crystal; space group; method; average volume per atom [Å³ per atom]
La2Au2Bi; P4/mbm; r2SCAN+rVV10; 27.1
BaSc(AsO4)2; C2/m; DFT-r2SCAN; 15.5
LaPtGe3; I4mm; DFT-r2SCAN; 20.3
Ni4PdCu; C2/m; DFT-r2SCAN; 11.5
Ag2InSn2; P-1; DFT-r2SCAN; 23.6
CaMnN3; Cmcm; DFT-r2SCAN; 12.6
Ba6Sr3Zn; P2_1/m; DFT-r2SCAN; 57.3
TiGeAs; P4/nmm; DFT-r2SCAN; 16.6